Simulation summary

When the gas-phase reaction SiI3N(CH3)2 → CH3NCH2 + SiHI3 is calculated with transition-state theory on ωB97M-V//PBE0-D3(BJ) with Lindemann falloff (remark: this method missed its lab check on main-group rates), the log10 of the rate constant in s⁻¹ (300 °C, in 100 Pa of N2) is -14.1.